crystal	space group	case	theory	remark	result
MoSi2	No. 139	isolated 1.13 nm thick (110) slab, thickness: 5 atomic layers, top-side adsorbate: ordered O at 5.6 atoms/nm², temperature: 300 K, transport direction: [1-10]	RPBE on rescaled r2SCAN geometries	not checked against measurements	ballistic electrical conductance per unit width with a rigid -0.2 eV shift of the Fermi level 3.33 G₀/nm; ballistic electrical conductance per unit width with a rigid -0.1 eV shift of the Fermi level 2.72 G₀/nm; ballistic electrical conductance per unit width with a rigid +0.1 eV shift of the Fermi level 5.75 G₀/nm; ballistic electrical conductance per unit width with a rigid +0.2 eV shift of the Fermi level 5.69 G₀/nm
gas-phase reaction Ge(OMe)4 + HF → GeF(OMe)3 + MeOH	-	-	r2SCAN-D4//PBE0-D3(BJ)	not checked against measurements	molar enthalpy of reaction, Δ_rH_m, at 298 K -28.8 kJ mol⁻¹
[Fe(OH)2(H2O)3](aq)	-	distorted trigonal bipyramidal, quintet	ωB97M-V/SMD//B3LYP-D4 with no outer waters	-	Fe IAO atomic charge 1.37 e; mean q_IAO per H₂O ligand 0.07 e; average IAO charge per hydroxide ligand -0.79 e; maximum hydrogen IAO charge 0.431 e; Fe spin population 3.75
cleavage of NH* to H* + N* on Ru(0001) predosed to a coverage of 5.9 NH/nm²	-	slab area 1.02 × 10⁻¹⁴ cm² per cell	harmonic transition-state theory on rev-vdW-DF2	this method missed its lab check on clean surfaces' barriers	log10(kf/s⁻¹) at 200 °C 1.6; log10(kf/s⁻¹) at 300 °C 3.6; log10(kf/s⁻¹) at 400 °C 5.1; base-10 logarithm of the per-site reverse rate constant in s⁻¹ at 300 °C and unit coverages 1.5
third intermediate in the aqueous cleavage of the Si-O bond of Si(OSiH3)2Cl-OSiH3 (a cluster model of SiO2) by water (helped by H3PO4)	-	3 further explicit waters, etchant at 1 mol/L, associative path; at this point: adduct	ωB97M-V/SMD//B3LYP-D4	-	WBI(Si–O_leaving) 0.41; intrinsic atomic orbital (IAO) charge on the Si center 1.77 e; q_IAO(leaving O) -0.85 e
polar orthorhombic (space group No. 29) ZrO2 with Ca on 3.12% of cation sites, compensating V_O on 1.56% and uncompensated V_O on 1.56% of O sites	-	zero external stress, one Zr31CaO62 SQS supercell, one domain, index 1 for the long axis and 3 for the polar axis, pointing along P relative to fluorite	r2SCAN+rVV10	not checked against measurements	C44 81 GPa; C55 79 GPa; C66 110 GPa
GaAs	F-43m	slip by 1/2[1-10] on (111), in the glide set	LDA on r2SCAN geometries	not checked against measurements	unstable stacking fault energy γ_usf with in-plane relaxation also allowed 1362 mJ/m²
the gas-phase dissociation CH2=NH → HCNH + H	-	parent molecule: methanimine	CCSD(T)//ωB97X-D3(BJ)	not checked against measurements	BDE at 0 K 4.07 eV
interstitial In inside the layer in free-standing monolayer InSe	-	-	HSE06 hybrid DFT	the same atoms are lower as another defect; such values missed their lab check	donor level (+1/0) above Ev 1.53 eV; donor ionization energy (+1/0) 0.74 eV; position of the +1/0 defect transition level relative to E_vac -4.90 eV; acceptor ionization energy (0/-1) 2.01 eV; acceptor level (0/-1) below Ec 0.26 eV; position of the 0/-1 defect transition level relative to E_vac -4.43 eV
SrHg2In2	I4/mmm	r2SCAN structure	r2SCAN+SOC + Boltzmann transport with a constant mean free path	the same calculation in r2SCAN missed its lab check	apparent carrier concentration from the magnitude of the mean Hall coefficient at 295 K 3.64 ×10²² cm⁻³; Hall mobility per nanometre of carrier mean free path (T = 295 K) 1.06 cm²/Vs
reaction Ir(MeCp)(chd)* → Ir(cyclo[CH2CHCHCHCHCH])(MeCp)* + H* on Ir(111) precovered with 3.7 NH per nm²	-	1.61 nm² cell, chd: 1,3-cyclohexadiene	harmonic transition-state theory on rev-vdW-DF2	this method missed its lab check on clean surfaces' barriers; the barrier may be too high, as the path starts above the reactants' lowest state; the layer rearranges into a higher form than its reference, and a lower one may exist; the search may have missed a lower arrangement of the layer; may be too fast, as any rise to the separated fragments isn't counted	log10(kf/s⁻¹) at 200 °C 0.6; log10(kf/s⁻¹) at 300 °C 2.7; log10(kf/s⁻¹) at 400 °C 4.2; common logarithm of the reaction probability per surface collision from the gas phase at 300 °C, layer blocking not included -7.3
antipolar orthorhombic (Pbca) ZrO2 with Al on 6.25% of the cation sites, Y on 6.25% of the cation sites and compensating vacancies on 3.12% of the O sites	-	stress-free, one quasi-random Zr28Al2Y2O62 cell	HSE06 on r2SCAN+rVV10 geometries	not checked against measurements; a more distorted form of the stress-free polar phase is lower	highest occupied energy level vs. that of the polar Pca2_1 polymorph, aligned on the anions -0.08 eV; conduction band edge relative to that of the polar Pca21 phase, with levels aligned at the anions 0.34 eV
hydroxylated m-HfO2(-111) with terminal and bridging OH coverages of 2.3 and 2.3 nm⁻²	-	surface Hf atom (bonded to 6 O, and to Br of the adsorbate; 1.8 Å below the adsorbate-free surface's top heavy atom) beside the adsorbed product of the step O-H* + O-HfBr3* → (O)2HfBr2* + HBr (earlier: HfBr4 binds at O-H and loses Br as HBr), adsorbate coverage of 0.76 per nm²	HSE06 ΔSCF on r2SCAN+rVV10 geometries	its lab check passed, but had no case like this; the product may have lower forms; less sure for a transition metal in a compound	Hf 4f7/2 chemical shift referenced to the substrate's own Hf 4f7/2 line 0.10 eV
sinoite (Si2N2O)	-	substitutional Fe impurity at the Si site, q = -2, S = 2, approximate C1 symmetry	HSE06 hybrid DFT	-	total spin-up minus spin-down population of the Fe atoms 3.62 electrons; total spin-up minus spin-down population of the N atoms 0.21 electrons; total spin-up minus spin-down population of the O atoms 0.10 electrons; total spin-up minus spin-down population of the Si atoms 0.07 electrons
Pca2₁ HfO2 with 12.5% Y on cation sites, compensated by vacancies on 3.12% of O sites	-	stress-free, one Hf28Y4O62 SQS, homogeneous ferroelectric reversal, oxygen shifting across the cation planes via the Pbcm phase	r2SCAN meta-GGA	the same calculation in r2SCAN+rVV10 missed its lab check; real films switch at far lower fields	intrinsic Ec from the steepest slope of the path (forward) 23.9 MV/cm; homogeneous-switching coercive field from the path's steepest slope, backward 30.7 MV/cm
clean (111)-oriented CoSi2 surface terminating in a silicon–cobalt–silicon triple layer	-	etch step CCl4(g) → CCl3 (near the surface, with no covalent bond to it) + Cl (on 1 Co and 1 Si) (CCl4 breaking its C-Cl bond), periodic surface cell, 1.10 nm² in area	transition-state theory on r2SCAN+rVV10	not checked against measurements; the path was followed in a higher electronic state	log10 of the rate of passing over the activation barrier in s⁻¹ per available site, gas reactant at 1 Torr, 250 °C 4.0; log10 of the rate of passing over the activation barrier in s⁻¹ per available site, gas reactant at 1 Torr, 600 °C 3.4; log10(k/s⁻¹) from the adsorbed state at 25 °C 10.2; log10(k/s⁻¹) from the adsorbed state at 250 °C 11.1; log10(k/s⁻¹) from the adsorbed state at 600 °C 11.6
glassy InGaZnO4	-	Ga atom (bonded to 5 O; 3.86 Å from the defect) at an O vacancy (charge +2; the missing O was bonded to 1 In and 3 Zn; nearest metals Zn at 2.0 Å, In at 2.2 Å, Zn at 2.4 Å, Zn at 2.7 Å and Zn at 3.3 Å)	HSE06 on r2SCAN geometries	such values missed their lab check; a learned potential made the glass; includes a lasting rearrangement of the glass	⁷¹Ga NMR quadrupolar coupling parameter C_Q 6.0 MHz
clean (110) facet of Mo	-	reaction Mo(NtBu)2(NMe2)2 → Mo(NtBu)2(NMe2)* + NMe2* (Mo(NtBu)2(NMe2)2 = bis(tert-butylimido)bis(dimethylamido)molybdenum) at a full inhibitor layer of acetylacetone (enol) (bound by Hacac → C5H7O2* + ½ H2; 3.3 per nm²), less one molecule per cell,, at a gas pressure of 10 Pa, in a 1.54 nm² simulation cell	transition-state theory on optB88-vdW//r2SCAN+rVV10	not checked against measurements; a product has no bond to the surface, and might desorb; with estimated vibrations	decadic logarithm of the reverse reaction rate constant, k in s⁻¹, at 250 °C 0.1
Dy2O3	No. 206	interstitial Zn	DD-RSH-CAM	a lower state may be missing; this method missed its lab check	maximum stable charge state 2 e; lowest stable defect charge state -2 e
the reaction CH2NH2* → CH2NH* + H* on N-terminated ε-TaN(10-11)	-	-	rev-vdW-DF2	-	N–H distance in the transition state, breaking bond 1.32 Å; ν_imag of the transition state (magnitude, slab frozen) 1470 cm-1; net charge on the adsorbate at the saddle point (Bader partitioning) -0.46 e; zero-point vibrational energy correction to the forward reaction barrier -0.18 eV
gas-phase dissociation Me2NNH2 → (CH3)2NNH + H	-	parent molecule: 1,1-dimethylhydrazine	B2GP-PLYP-D3(BJ)//ωB97X-D3(BJ)	not checked against measurements	BDE at 0 K 3.30 eV
a free-standing (001) film of 8 cation layers cut from monoclinic (P21/c) Hf0.5Zr0.5O2	-	Hf and Zr in alternate planes, with 2 H2O taken up on each face per 27 Å² cell	r2SCAN+rVV10	not checked against measurements; sensitive to the arrangement of H	ECN of cation layer 7 from the higher-vacuum-level face 6.7; ECN of cation layer 8 from the higher-vacuum-level face 6.6
amorphous SiO2 with 4.1 OH per nm²	-	reaction O-H* + SiH3Cl → O-SiH3* + HCl, 1.45 nm² cell	rev-vdW-DF2//r2SCAN+rVV10	r2SCAN+rVV10 missed its lab check on barriers; one patch of a glass that a learned potential made; the adsorbed and transition states count from slightly different forms of the surface; the reference surface relaxed to a lower form; the slab has a lower form	barrier height measured from the adsorbed state 1.01 eV
OH-terminated a-WO3 (4.1 OH/nm²) as a model for tungsten native oxide	-	reaction OH* + EtOH → OEt* + H2O (EtOH = ethanol), 1.46 nm² of surface per supercell	optB88-vdW//r2SCAN+rVV10	not checked against measurements; one patch of a glass that a learned potential made	reaction energy between isolated reactants and isolated products -0.24 eV